Simulation summary

crystal  symmetry  method  enthalpy of formation [eV per atom]
La2AlI2  P-3m1  DFT (r2SCAN)  -1.13